Computed values

gas-phase ion-pair formation e⁻ + GeCl3(NHMe) → GeCl2(NHMe)⁺ + Cl⁻ + e⁻ by PBE0-D3(BJ)//ωB97X-D3(BJ) (remark: not checked against measurements) -> thermochemical reaction threshold ΔE(0 K) 7.76 eV
electron-induced dipolar dissociation of gaseous WF3(NH2) into F⁻ and WF2(NH2)⁺ by r2SCAN-D4//ωB97X-D3(BJ) (remark: not checked against measurements; a ground state's spin is unsure) -> thermochemical reaction threshold ΔE(0 K) 9.64 eV
gas-phase dissociative ionization e⁻ + TiEtCl → TiCl⁺ + C2H5 + 2 e⁻ by CCSD(T)//ωB97X-D3(BJ) (remark: not checked against measurements) -> thermochemical reaction threshold ΔE(0 K) 9.70 eV
gas-phase reaction e + Sc(SiH3)Cl2 → SiH3⁺ + ScCl2 + 2e by CCSD(T)//ωB97X-D3(BJ) (remark: not checked against measurements) -> thermochemical reaction threshold ΔE(0 K) 10.78 eV
gas-phase dissociative ionization e⁻ + ZrF4(thf) → ZrF3(thf)⁺ + F + 2 e⁻, thf: tetrahydrofuran by PBE0-D3(BJ)//ωB97X-D3(BJ) (remark: not checked against measurements) -> thermochemical reaction threshold ΔE(0 K) 12.08 eV
the gas-phase dissociative electron attachment e⁻ + GeMe3(CF3) → GeMe2(CF3)⁻ + CH3 by r2SCAN-D4//ωB97X-D3(BJ) (remark: not checked against measurements) -> thermochemical reaction threshold ΔE(0 K) 1.26 eV
gas-phase ion-pair formation e⁻ + AuMe2(PMe3) → AuMe2⁻ + PMe3⁺ + e⁻ by ωB97M-V//ωB97X-D3(BJ) (remark: not checked against measurements) -> thermochemical reaction threshold ΔE(0 K) 6.19 eV
gas-phase DI channel e⁻ + SnF3I → 2e⁻ + SnF2I⁺ + F by B2GP-PLYP-D3(BJ)//ωB97X-D3(BJ) (remark: not checked against measurements) -> thermochemical reaction threshold ΔE(0 K) 13.41 eV
gas-phase dissociative ionization e⁻ + InH2(NHMe) → InH2⁺ + NHMe + 2 e⁻ by PBE0-D3(BJ)//ωB97X-D3(BJ) (remark: not checked against measurements) -> thermochemical reaction threshold ΔE(0 K) 9.53 eV
the gas-phase dissociative electron attachment e⁻ + GeMe3Et → GeMe2Et⁻ + CH3 by B2GP-PLYP-D3(BJ)//ωB97X-D3(BJ) (remark: not checked against measurements) -> thermochemical reaction threshold ΔE(0 K) 2.20 eV
the gas-phase dissociative electron attachment e⁻ + FSO3H → SO2(OH) + F⁻, parent molecule: fluorosulfonic acid by CCSD(T)//ωB97X-D3(BJ) (remark: not checked against measurements) -> thermochemical reaction threshold ΔE(0 K) 1.23 eV
gas-phase ion-pair formation e⁻ + n-C3F7I → C2F5⁻ + CF2I⁺ + e⁻, parent molecule: heptafluoro-1-iodopropane by PBE0-D3(BJ)//ωB97X-D3(BJ) (remark: not checked against measurements) -> thermochemical reaction threshold ΔE(0 K) 9.94 eV